We ran DFT-r2SCAN on the (11$\bar{2}$0) surface plane of InBNP in P3m1 (6.8 Å film) and found that its ionization potential is 4.97 eV.
When the (100) surface plane of AlGa$_2$As$_2$Sb in Imm2 (8.4 Å film) is calculated with DFT-PBE, the ionization potential is 4.80 eV.